First-principles data

ordered Mg0.5Zn0.5Se in P-4m2, +1% biaxial strain in the (100) plane, other dimensions held by PBE (remark: without LO-TO splitting) → highest phonon wavenumber at q = 0 (without LO–TO splitting) 287 cm⁻¹
Al3InAs4 in P-43m by LDA (remark: without LO-TO splitting) → highest phonon wavenumber at q = 0 (without LO–TO splitting) 368 cm⁻¹
Au4OS in P-43m by MACE-MPA-0 (machine-learned potential) (remark: without LO-TO splitting) → highest phonon wavenumber at q = 0 (without LO–TO splitting) 387 cm⁻¹
cubic perovskite BaMoO3, at 6 GPa by PBE (remark: without LO-TO splitting) → highest phonon wavenumber at q = 0 (without LO–TO splitting) 570 cm⁻¹